With DFT (r2SCAN), we obtain for interstitial C (C_i) in wurtzite aluminum nitride (overall spin moment 1 μB when the defect charge is +1, 2 μB when it is 0) (remark: the spin is unsure; such barriers missed their lab check, and real ones can be far lower) a classical barrier to electron trapping by the defect in charge state +1, from configuration-coordinate curves of 1.58 eV, a non-radiative electron-capture barrier by Marcus theory, starting from charge state +1 of 0.68 eV and an Eb (Marcus), hole capture, q = 0 of 0.35 eV.
With DFT (r2SCAN), we obtain for interstitial Mo (Mo_i) in baddeleyite-type hafnium oxide (overall spin moment 2 μB when the defect charge is +4, 1 μB when it is +3) (remark: the spin is unsure; an unsure charge correction; the host also self-traps holes; such barriers missed their lab check, and real ones can be far lower) a hole capture barrier Eb (classical, CCD, initial charge state q = +3) of 0.09 eV and an Eb (Marcus), hole capture, q = +3 of 0.08 eV.
Calculations on interstitial Ge (Ge_i) in diamond cubic silicon (overall spin moment 0 μB when the defect charge is 0, 1 μB when it is -1) with DD-r2SCAN (remark: from an extrapolated curve; such barriers missed their lab check, and real ones can be far lower) yield a classical barrier to electron trapping by the defect in charge state 0, from configuration-coordinate curves of 0.00 eV.
With DFT (r2SCAN), we obtain for S on O's site in alpha-Al2O3 [R-3c] (net spin 1 μB at charge +1 and 0 μB at charge 0) (remark: one charge is never the lowest (negative U); from an extrapolated curve; such barriers missed their lab check, and real ones can be far lower) a hole capture barrier Eb (classical, CCD, initial charge state q = 0) of 0.00 eV.